DFT results

With DFT (r2SCAN), we obtain for B6BrCs3H12Se4 [P63mc] (at T = 300 K) an a-axis lattice thermal conductivity of 0.35 W/mK, a lattice thermal conductivity along [010] of 0.35 W/mK and a phonon thermal conductivity parallel to c of 0.51 W/mK.
With DFT (r2SCAN), we obtain for Ge3Pt2 [P63/mmc] a Pt-site Vzz of -6.51 ×10²¹ V/m² and a Pt-site field-gradient asymmetry parameter of 0.00.
With r2SCAN+rVV10, we obtain for Br6Cd3Hg3Sb2 [P-3m1] a Hg-site Vzz of -70.5 ×10²¹ V/m², a Hg-site field-gradient asymmetry parameter of 0.06, a magnitude of CQ(Hg) of 659 MHz and a max. NQR freq. (Hg) of 330 MHz.
With r2SCAN+rVV10, we obtain for AgCrP2Se6 [C2] a root-mean-square displacement of silver atoms along a at 298 K of 0.172 Å, an rms displacement of Ag along the b axis at 298 K of 0.166 Å, a u_rms of Ag along c at 298 K of 0.217 Å, a root-mean-square displacement of chromium atoms along a at 298 K of 0.089 Å, an rms displacement of Cr along the b axis at 298 K of 0.090 Å and a u_rms of Cr along c at 298 K of 0.111 Å.
Calculations on the 197Au Mössbauer spectrum of Ba8IrAg2Au [P2/m] with DFT (r2SCAN) yield a quadrupole splitting (QS) at the Au site of -0.87 mm/s, an Au-site Vzz of -7.18 ×10²¹ V/m² and an Au-site field-gradient asymmetry parameter of 0.96.
With r2SCAN + spin-orbit coupling, we obtain for V2MoCo [P4/mmm] a magnetocrystalline anisotropy energy per unit volume of 0.054 MJ/m³, a magnetic anisotropy ΔE of 0.018 meV per magnetic atom, a μ₀H_a of 0.48 T, a magnetic hardness parameter of 0.92 and a theoretical limit of the magnetic energy product (BH)_max of 16 kJ/m³.
With DFT (r2SCAN), we obtain for CaN [C2/m] an rms vibrational amplitude of calcium along a single axis at T = 298 K of 0.084 Å and an rms vibrational amplitude of nitrogen along a single axis at T = 298 K of 0.097 Å.
Calculations on Gd2PtAl6Si4 [R-3m] with DFT (r2SCAN) yield an absolute value of the spin moment μS at the Gd site (SOC included) of 7.06 Bohr magnetons and a total spin moment M_spin with spin–orbit coupling (SOC) of 14.46 μB per formula unit.
Calculations on LaCrO4(OH) [P21/c] (at 300 K) with DFT (r2SCAN) yield a 4ph percentage of the scattering rate of heat-carrying modes of 13 and a percentage of lattice thermal conductivity from wave-like tunnelling of 26.
Calculations on CoNi3Pd4 [C2/m] with r2SCAN + spin-orbit coupling yield a magnetocrystalline anisotropy energy per unit volume of 0.21 MJ/m³, a magnetic anisotropy ΔE of 0.035 meV per magnetic atom and a μ₀H_a of 0.78 T.
With DFT (r2SCAN), we obtain for LaLiN4Pu2 [Cmcm] a mean Bader basin volume V_Bader of Li of 2.7 Å3, a mean Bader basin volume V_Bader of La of 19.7 Å3, a mean Bader basin volume V_Bader of Pu of 16.7 Å3 and a mean Bader basin volume V_Bader of N of 14.5 Å3.
Calculations on Al3FeNb2 [P63/mmc] with r2SCAN + spin-orbit coupling yield a magnetocrystalline anisotropy energy per unit volume of -0.31 MJ/m³ and a magnetic anisotropy ΔE of -0.18 meV per magnetic atom.
With r2SCAN + spin-orbit coupling, we obtain for Sc2Fe3Al [P63/mmc] a magnetocrystalline anisotropy energy per unit volume of 0.44 MJ/m³ and a magnetic anisotropy ΔE of 0.083 meV per magnetic atom.
With DFT (r2SCAN), we obtain for a random substitutional alloy of Mo0.375Hf0.625O2 [P21/c] a mean absolute spin magnetic moment within Mo atomic spheres of 1.03 Bohr magnetons.
With hybrid DFT (HSE06), we obtain for KCa2CeBr8 [P2/m] a calculated electronic band gap of 4.83 eV.
With DFT (r2SCAN), we obtain for CaLaO(BO3) [Pnma] (at 300 K) a 4ph percentage of the scattering rate of heat-carrying modes of 34 and a percentage of lattice thermal conductivity from wave-like tunnelling of 17.